Simulation summary

Task: estimate the r²SCAN result for Ag2 Al1 Au6 in Immm, No. 71.
Answer: cell volume per atom 17.1 Å³ per atom

Task: estimate the r²SCAN result for Al4 Ni1 Rh1 in P4/mmm, No. 123.
Answer: D_calc 4.748 g/cc, average nearest-neighbor distance 2.464 Å, mean separation ⟨d⟩ between rhodium and its 8 closest neighbors 2.512 Å and mean separation ⟨d⟩ between nickel and its 8 closest neighbors 2.455 Å

Q: What does GGA-PBEsol give for a neutral O vacancy (site 2 of 2) in SrYCr2O8 in I-4m2 (36-atom cell)?
A: The density of states within about 0.4 eV of the Fermi energy is 0.467 states/eV per atom, the spin polarisation near the Fermi level is 69.23 % and the net spin magnetic moment per cell is 4.944 μ_B.

Q: What does r2SCAN+D3(BJ) give for neutral V_{Br} in Br1 H4 P1 in P4/nmm, No. 129 (periodic cell with 48 atoms)?
A: The net spin magnetic moment per cell is 1 μ_B and the maximum spin magnetic moment on a single atom is 0.011 μ_B.